Compound, Case, Functional, Result
gaseous Zn(acac)2(PMe3), acac: acetylacetonato, PBE0-D3(BJ), shortest Zn-O distance (centre to ligand) 1.965 Å; longest Zn-O distance (centre to ligand) 2.113 Å; Zn-P distance (centre to ligand) 2.401 Å; intrinsic atomic orbital charge on the central Zn 1.47 e; Bader charge on the central Zn 1.29 e
gaseous Zn(OtBu)2⁻, "doublet, anion of: bis(tert-butoxo)zinc", ωB97X-D3(BJ), shortest Zn-O distance (center to ligand) 1.907 Å; longest Zn-O distance (center to ligand) 1.925 Å; O-Zn-O angle 114 degrees
gaseous Zn(acac)2(py), "acac: acetylacetonato, py: pyridine", PBE0-D3(BJ), shortest Zn-O distance (centre to ligand) 1.979 Å; longest Zn-O distance (centre to ligand) 2.060 Å; Zn-N distance (centre to ligand) 2.110 Å; intrinsic atomic orbital charge on the central Zn 1.52 e; Bader charge on the central Zn 1.39 e
gaseous Zn(acac)2(SMe2), acac: acetylacetonato, PBE0-D3(BJ), shortest Zn-O distance (centre to ligand) 1.981 Å; longest Zn-O distance (centre to ligand) 2.028 Å; Zn-S distance (centre to ligand) 2.531 Å; intrinsic atomic orbital charge on the central Zn 1.49 e; Bader charge on the central Zn 1.36 e
gaseous Zn(OH)(dmap), name: (1-dimethylamino-2-propoxo)(hydroxo)zinc, ωB97X-D3(BJ), shortest Zn-O distance (center to ligand) 1.804 Å; longest Zn-O distance (center to ligand) 1.836 Å; Zn-N distance 2.153 Å; smallest N-Zn-O angle 88 degrees; largest N-Zn-O angle 110 degrees; O-Zn-O angle 162 degrees
gaseous Zn(OMe)2⁻, "doublet, anion of: dimethoxozinc", ωB97X-D3(BJ), shortest Zn-O distance (center to ligand) 1.903 Å; longest Zn-O distance (center to ligand) 1.913 Å; O-Zn-O angle 114 degrees